Within DFT (PBEsol), In3Al3P2Sb3As in P1 is found to have an orientationally averaged effective hole mass (harmonic average) of 0.114 m_0.
Cr2Se2ClI in Pmm2 (+1% biaxial strain in the (001) plane) was studied in r2SCAN+rVV10, where its lattice constant a equals 3.688 Å, its unit-cell parameter b equals 5.069 Å, its unit-cell edge length c equals 7.889 Å, its mass per unit volume equals 4.777 g cm⁻³, its average nearest-neighbor distance equals 2.514 Å and its d_min(I–first shell) equals 2.692 Å.
CdZn5SSe5 in P3m1 was studied in r2SCAN meta-GGA, where its orientationally averaged effective hole mass (harmonic average) equals 0.356 m_0.
Within DFT (PBEsol), CdTi2Mo in P4/mmm is found to have a lowest optical-branch frequency at the BZ center (negative for an imaginary mode) of 127.7 cm^-1.
Within Hartree-Fock, Sb4S2Se3Te in Pm (remark: doubtful) is found to have a n at 193 nm of 5.671.
Within evGW0@r2SCAN, CaGeBr6 in Fm-3m is found to have a calculated band gap Eg of 2.4 eV.
Within DFT (PBEsol), PdNi2In in P4/mmm (-1% biaxial strain in the (001) plane) is found to have a net spin moment of 0.2 μB per atom.
Within PET-OMAD-S (machine-learned potential), Ta5Nb4 in Fmmm is found to have a lowest optical-branch frequency at the BZ center (negative for an imaginary mode) of 63.23 cm^-1.
C10H6Cl2AuI4N2 in P-1 (-3% biaxial strain in the (001) plane, other dimensions held) was studied in r2SCAN+D3(BJ), where its DOS within ~0.4 eV of EF equals 0.113 states/eV per atom, its elastic strain energy equals 3.535 meV/atom and its half-trace of the in-plane stress tensor (compression negative) equals -1.153 GPa.
Within HSE06 hybrid DFT, Sr5BiPO2 in Cm (on the lattice of Ba5BiPO2) is found to have a calculated band gap Eg of 1.2 eV.
Within r2SCAN+D3(BJ), TaNbSe in Imma is found to have an average volume per atom of 19 Å³/atom.
Ca3SiN3 in R-3 (on the lattice of Sr3SiN3) was studied in TASK, where its orientationally averaged effective hole mass (harmonic average) equals 1.026 m_0.
Within DFT-LDA, Sn3Zn3SeTe5 in P2/m (remark: doubtful: it includes the strain energy of another functional's geometry) is found to have an E_f of -0.2 eV per atom.
Within mBEEF, HfZrSbAs in P-6m2 is found to have an average volume per atom of 21 Å³/atom.
Within PET-MAD-S 1.6 (machine-learned potential), SrAgPb in P-62m (remark: doubtful: it relaxed to a cell whose proportions differ from the given one's by over 8%) is found to have an average volume per atom of 29 Å³/atom.
Pd2Al in P63/mmc was studied in MACE-MPA-0 (machine-learned potential), where its E_f equals -0.8 eV per atom.